| compound | space group | case | method | median free path (heat carriers) [nm] | median speed (heat carriers) [km/s] | median lifetime (heat carriers) [ps] |
|---|---|---|---|---|---|---|
| ZnPdPt2O6 | #65 | 300 K | r2SCAN meta-GGA | 88 | 3.0 | 23 |
| Ga4SnSb2Se | #121 | 300 K | r2SCAN+rVV10 | 150 | 2.0 | 66 |